{"formula": "RbAg₃O₂", "sg": "P3̄m1, trigonal", "xc": "PBE", "hole mass (harmonic mean over directions) [m_e]": 0.778, "elastic constant C11 [GPa]": 27.53, "elastic constant C12 [GPa]": 16.39, "elastic constant C13 [GPa]": 5.03, "elastic constant C33 [GPa]": 9.95}
{"formula": "K₂Se₃", "sg": "Cmc2₁, orthorhombic", "case": "biaxial ε_∥ = -1%, (010) plane", "xc": "PBE", "hole mass (harmonic mean over directions) [m_e]": 1.362, "energy relative to the unstrained cell [meV/atom]": 0.844, "mean in-plane stress, positive in tension [GPa]": -0.306}
{"formula": "Ba₂SnTiO₆", "sg": "P4/mmm, tetragonal", "xc": "PBE", "remark": "doubtful", "hole mass (harmonic mean over directions) [m_e]": 1.087}
{"formula": "Rb2AgSbCl6", "sg": "Fm-3m", "xc": "rSCAN", "hole mass (harmonic mean over directions) [m_e]": 0.390}
{"formula": "ordered AlAs₀.₇₅Sb₀.₂₅", "sg": "Amm2, orthorhombic", "xc": "PBEsol", "hole mass (harmonic mean over directions) [m_e]": 0.202}
{"formula": "AgCd₂CCl", "sg": "Imma, orthorhombic", "case": "ordered Ima2 structure", "xc": "r2SCAN", "hole mass (harmonic mean over directions) [m_e]": 1.123, "energy relative to the P4mm order [meV/atom]": -11.22}
{"formula": "Zr₂N₂S", "sg": "P6₃/mmc, hexagonal", "case": "sheared by +0.75% between the [11̄00] and [112̄0] axes", "xc": "LDA", "hole mass (harmonic mean over directions) [m_e]": 0.449, "energy relative to the unstrained cell [meV/atom]": 0.178, "shear stress [GPa]": 0.503}
{"formula": "ordered MgHf₀.₅Zr₀.₅O₃", "sg": "Fm3̄m, cubic", "xc": "PBEsol", "remark": "doubtful", "hole mass (harmonic mean over directions) [m_e]": 1.549}
{"formula": "Li5BiO", "sg": "F-43m", "case": "at 4 GPa", "xc": "PBE+D3(BJ)", "hole mass (harmonic mean over directions) [m_e]": 0.166}
{"formula": "HfGeSi₂O₈", "sg": "P3m1, trigonal", "xc": "PBEsol", "hole mass (harmonic mean over directions) [m_e]": 1.742}
{"formula": "Ba2CdHgSe4", "sg": "Pmn21", "xc": "PBEsol", "hole mass (harmonic mean over directions) [m_e]": 1.231}
{"formula": "TiGeSiO6", "sg": "P2", "case": "-3% uniaxial strain along [010], other dimensions held", "xc": "GLLB-SC", "remark": "doubtful", "hole mass (harmonic mean over directions) [m_e]": 3.679}
{"formula": "ordered Sn₀.₂₅Ge₀.₅Si₀.₂₅O₂", "sg": "Imm2, orthorhombic", "xc": "PBEsol", "hole mass (harmonic mean over directions) [m_e]": 1.352, "shear modulus (Hill average) [GPa]": 128.1, "Young's modulus (Hill average) [GPa]": 323.7, "highest zone-centre vibration of the computed cell [cm⁻¹]": 835.1, "energy relative to the Cmmm order [meV/atom]": 7.128}
{"formula": "HfGeO4", "sg": "I41md", "xc": "PBEsol", "hole mass (harmonic mean over directions) [m_e]": 1.730}
{"formula": "ordered Mg₀.₅Cd₀.₂₅Zn₀.₂₅S", "sg": "P4mm, tetragonal", "xc": "r2SCAN", "hole mass (harmonic mean over directions) [m_e]": 0.459}
{"formula": "CdBe₄SSe₄", "sg": "Imm2, orthorhombic", "xc": "PBEsol", "hole mass (harmonic mean over directions) [m_e]": 0.412}
{"formula": "open-framework Si (Si24)", "sg": "Cmcm", "xc": "vdW-DF-C09", "hole mass (harmonic mean over directions) [m_e]": 0.297, "experimental value": "Si (phase not stated): hole mass = 0.16 m_e (lowest hole mass)"}
{"formula": "ordered PbTi₀.₅Hf₀.₅O₃", "sg": "Pmm2, orthorhombic", "xc": "PBE", "remark": "doubtful", "hole mass (harmonic mean over directions) [m_e]": 0.565}
{"formula": "ordered AlP₀.₆As₀.₄", "sg": "I4̄m2, tetragonal", "xc": "PBEsol", "hole mass (harmonic mean over directions) [m_e]": 0.317}
{"formula": "ordered In₀.₂₅Al₀.₇₅N", "sg": "Pm, monoclinic", "case": "+4.5% biaxial strain in (001), no Poisson relaxation", "xc": "PBE", "hole mass (harmonic mean over directions) [m_e]": 0.633, "energy relative to the unstrained cell [meV/atom]": 55.21, "mean in-plane stress, positive in tension [GPa]": 15.26}
{"formula": "cubic BaTiO₃", "sg": "Pm3̄m, cubic", "case": "uniaxial strain ∥ [001]: +3%", "xc": "PBEsol", "remark": "doubtful", "hole mass (harmonic mean over directions) [m_e]": 1.140}
{"formula": "sulvanite-type Cu3TaSe4", "sg": "P-43m", "xc": "LDA+U", "hole mass (harmonic mean over directions) [m_e]": 0.545}
{"formula": "Bi₃SbS₃Te₃", "case": "free-standing 2D crystal, -2% in-plane biaxial strain", "xc": "PBE+D3", "hole mass (harmonic mean over directions) [m_e]": 0.313}
{"formula": "HfZrS4", "case": "sheet, +3% biaxial strain in its plane", "xc": "PBE", "hole mass (harmonic mean over directions) [m_e]": 0.278, "energy relative to the unstrained cell [meV/atom]": 19.39, "mean in-plane stress, positive in tension [N/m]": 2.513}
{"formula": "K₂LiVS₄", "sg": "Fddd, orthorhombic", "case": "biaxial ε_∥ = -2%, (001) plane", "xc": "LDA", "hole mass (harmonic mean over directions) [m_e]": 1.418, "energy relative to the unstrained cell [meV/atom]": 2.912, "mean in-plane stress, positive in tension [GPa]": -1.063}
{"formula": "BaPbTi2O6", "sg": "P4/mmm", "xc": "rSCAN", "remark": "doubtful", "hole mass (harmonic mean over directions) [m_e]": 1.092}
{"formula": "ordered W₀.₅Mo₀.₅Te₂", "sg": "Pmmn, orthorhombic", "case": "uniaxial strain ∥ [001]: +0.75%", "xc": "rVV10", "hole mass (harmonic mean over directions) [m_e]": 1.387, "energy relative to the unstrained cell [meV/atom]": 0.495, "uniaxial stress, positive in tension [GPa]": 0.790}
{"formula": "Cu₃In₂AlO₆", "sg": "C2/m, monoclinic", "xc": "PBE", "remark": "doubtful", "hole mass (harmonic mean over directions) [m_e]": 2.830}
{"formula": "Li2SrSiO4", "sg": "P3121", "xc": "PBEsol", "hole mass (harmonic mean over directions) [m_e]": 3.279}
{"formula": "Cd₆Se₅Te", "sg": "Cm, monoclinic", "xc": "r2SCAN", "hole mass (harmonic mean over directions) [m_e]": 0.290}
{"formula": "PbZnS₂", "sg": "P3m1, trigonal", "xc": "PBEsol", "hole mass (harmonic mean over directions) [m_e]": 0.556}
{"formula": "Li₃SbO₄", "sg": "Pmn2₁, orthorhombic", "xc": "PBEsol", "hole mass (harmonic mean over directions) [m_e]": 1.165}